Simulation summary

crystal, case, method, remark, shortest Sn–Ni interatomic distance [Å], shortest Sn–Al interatomic distance [Å], QTAIM (Bader) atomic charge of the Sn solute [e], extra boundary-normal displacement of the grains compared with the clean boundary (positive = expansion) [Å]
tin replacing nickel at a Σ9 (221)/[11̄0] symmetrical tilt grain boundary in NiAl with the CsCl structure, segregant areal density 4.06 nm^-2, r2SCAN, a lower structure may exist, 2.53, 2.64, -0.78, 0.62